Computed values

According to HSE06 on r2SCAN geometries, an O atom (neighbours Ga at 1.84 Å (which has 4 O), In at 2.17 Å (6 O), In at 2.22 Å (6 O), In at 2.59 Å (6 O); 3.96 Å from the defect) at an O vacancy holding one H (charge +1; as H on metal; the missing O was bonded to 2 Ga and 1 Zn; nearest metals Zn at 2.2 Å, Ga at 2.2 Å, Ga at 2.4 Å, Zn at 2.8 Å and Ga at 3.2 Å) in InGaZnO4 (amorphous) (remark: such values missed their lab check; a learned potential made the glass) has a NQCC C_Q for ¹⁷O of 4.59 MHz and an electric-field-gradient (EFG) asymmetry η of 0.08.